Simulation summary

Task: estimate the r2SCAN+rVV10 shifted to the HSE06 gap result for YInTe₂ (space group R3m).
Answer: RI (long-wavelength limit) 3.17, optical dielectric constant 10.1, RI at 589 nm 4.33, optical birefringence (λ → ∞) 0.278, optical anisotropy Δn (589 nm) 1.028 and direct absorption edge (α = 1 μm⁻¹) 2.08 eV

Q: What does r2SCAN+rVV10 give for TbDyI₆ (space group C2)?
A: The in-plane electron effective mass is 0.73 mₑ, the electron DOS mass mde is 1.0 mₑ, the electron effective density of states (Nc) at 300 K is 2.6e+19 cm^-3, the energy distance from the lowest conduction band to the next is 0.21 eV, the hole effective mass is 1.3 mₑ and the effective mass of holes within the layers is 2.4 mₑ.

Task: estimate the DFT (r2SCAN) result for D019 ZrNi3 (space group P63/mmc).
Answer: formation energy per atom -0.44 eV atom⁻¹

Task: estimate the r2SCAN+rVV10 result for Y₂BiAs (space group P6₃/mmc).
Answer: formation energy per atom -1.44 eV atom⁻¹

Q: What does r2SCAN+rVV10 give for Hg3(BO3)2 (space group R-3c)?
A: The slope of Eg versus pressure is -56.3 meV/GPa, the computed ∂Eg/∂(ln V) is 2.06 eV, the computed direct band gap deformation potential ∂Eg,dir/∂ln V is 1.21 eV and the modulus of hydrostatic compression is 36.6 GPa.

Q: What does r2SCAN+rVV10 give for NbS₂ (niobium disulfide) (space group R3̄m)?
A: The spectral width of the indefinite-permittivity range is 0.26 eV and the mean interband ε″ (800–2500 nm) is 8.3.

Q: What does DFT (r2SCAN) give for Hf₂Nb₄Ga₃C₃ (space group C2/c)?
A: The g(EF) is 0.29 per eV per atom.

Q: What does DFT (r2SCAN) give for YScSi₂ (space group Amm2)?
A: The 11 component of the elastic stiffness tensor in Voigt notation is 202 GPa, the 12 component of the elastic stiffness tensor in Voigt notation is 69.7 GPa, the 13 component of the elastic stiffness tensor in Voigt notation is 30.2 GPa, the 22 component of the elastic stiffness tensor in Voigt notation is 173 GPa, the 23 component of the elastic stiffness tensor in Voigt notation is 49.1 GPa and the 33 component of the elastic stiffness tensor in Voigt notation is 214 GPa.